Simulation summary

## OsOF4 (space group P212121)
r2SCAN+rVV10 results
electron mass parallel to the a-axis: 4.9 mₑ
effective electron mass in the c direction: 22 mₑ
me*[010]: 34 mₑ

## NaMgSbS3 (space group P21/m)
r2SCAN+rVV10 results
me*[010]: 0.28 mₑ
electron m* at 9° relative to [101]: 0.35 mₑ
electron m* at 25° relative to the a axis: 2.1 mₑ

## Cs2BaNb2O7 (space group C2/m)
DFT-r2SCAN results
electron mass parallel to the a-axis: 0.46 mₑ
me*[010]: 0.62 mₑ

## Tl4ScCl7 (space group C2/m)
r2SCAN+rVV10 results
me*[010]: 1.2 mₑ
effective electron mass in the c direction: 15 mₑ

## AgBi6O4(PO4)4 (space group P-1)
DFT-r2SCAN results
electron m* at 11° relative to the a axis: 6.3 mₑ
conduction-band effective mass at 11° from the c axis: 15 mₑ

## LaAl3AmO7 (space group P21)
DFT-r2SCAN results
electron m* at 27° relative to [10−1]: 0.61 mₑ
me* perpendicular to that axis: 0.57 mₑ

## LiPbInO4 (space group Imma)
DFT-r2SCAN results
me*[010]: 0.34 mₑ
effective electron mass in the c direction: 0.35 mₑ
electron mass parallel to the a-axis: 0.37 mₑ

## Na3Fe(PO4)2 (space group C2/c)
r2SCAN+U results
me*[010]: 16 mₑ